Calculated properties

dizirconium silicide (211) (I4/mcm)/ZrGeTe$_{4}$(010) (Cmc2$_{1}$) interface / r2SCAN+rVV10 (remark: this method failed a lab check: work of separation) / work of separation 1.53 J/m²
Fm-3m Li2Se(110) on P21/m TiS3(001) / r2SCAN+rVV10 / work of separation 0.265 J/m² / shortest distance across 3.09 Å / interface dipole 0.0451 eV
Y$_{5}$Ge$_{3}$(0001) (P6$_{3}$/mcm)/CaMg$_{2}$Bi$_{2}$(0001) (P-3m1) interface / r2SCAN+rVV10 (remark: this method failed a lab check: work of separation) / work of separation 2.11 J/m²
Fd-3m HfMo2(110) on C2/c Cu6Sn5(001) / r2SCAN+rVV10 / work of separation 3.55 J/m² / shortest distance across 2.58 Å / contact potential -0.345 eV
I4/mmm K2HgO2(110) on R-3m Sr3P2O8(01-12), fit 2 / r2SCAN+rVV10 / work of separation 0.948 J/m² / shortest distance across 2.40 Å / interface dipole -0.502 eV
platinum(111) (Fm-3m)/LaMg$_{2}$(111) (Fd-3m) interface, coincidence cell 3 / r2SCAN+rVV10 / work of separation 4.20 J/m² / shortest distance across 2.57 Å / contact potential 2.62 eV
calcium fluoride (110) (Fm-3m)/silicon nitride (10-10) (P31c) interface / r2SCAN+rVV10 / work of separation 1.74 J/m² / shortest distance across 1.62 Å / interface dipole -1.29 eV
HfSiS(001) (P4/nmm)/carbon(0001) (P6$_{3}$/mmc) interface / r2SCAN+rVV10 / work of separation 0.347 J/m² / shortest distance across 3.44 Å / contact potential 0.456 eV